Simulation summary

According to PBEsol+DMFT, F6Ni3O6Sb4 [I-43m, cubic] (remark: not the ground state) has a largest long-lived d-shell local moment in the paramagnetic state of 1.913 μ_B and a maximum short-time (τ = 0) d-shell moment of 1.936 μ_B. At the HSE level, Zr(In) in hexagonal gadolinium indate (1 in every 6 substituted) (remark: doubtful: it includes the strain energy of another functional's geometry) shows an energy of substitution of -4.0 eV. At the HSE12 level, a HfRu3Sc2(101) slab [P4/mmm, tetragonal] (slab thickness = 6.0 Å) shows a DOS near E_F (about ±0.2 eV) of 0.196 states/eV per atom. At the r2SCAN+D4 level, neutral V(Na) (site 2 of 2) in BiLaNa2Te4 [P2/m, monoclinic] (32-site supercell, all Δμ = 0 relative to the elemental phases) shows an energy of formation of 3.2 eV.